With RPBE ΔSCF on r2SCAN+rVV10 geometries, we obtain for a surface Co atom (bonded to 9 Co, and to Cl and Mo of the adsorbate; 0.1 Å above the adsorbate-free surface's top heavy atom) beside the adsorbed product of the step MoCl4* → MoCl3* + Cl* (earlier: MoCl5 dissociates at its bond to Cl) on clean (0001) surface of cobalt (adsorption density 1.19 nm⁻²) (remark: its lab check passed, but had no case like this; the product may have lower forms; about the mean of a spin-split line) a XPS chemical shift of Co 2p3/2 from the substrate component of -0.19 eV.
With RPBE ΔSCF on r2SCAN+rVV10 geometries, we obtain for a surface Co atom (bonded to 7 Si, and to Al of the adsorbate; 0.6 Å below the adsorbate-free surface's top heavy atom; one of 2 alike) beside reacted AlHMe2 (split into CH3Al (on Co and Si), H (on Co and Si) and CH3 (on Si)) on bare CoSi$_{2}$(111) slab whose topmost trilayer is Si–Co–Si (adsorption density 0.91 nm⁻²) (remark: its lab check passed, but had no case like this; other products may be lower) a XPS chemical shift of Co 2p3/2 from the substrate component of -0.27 eV.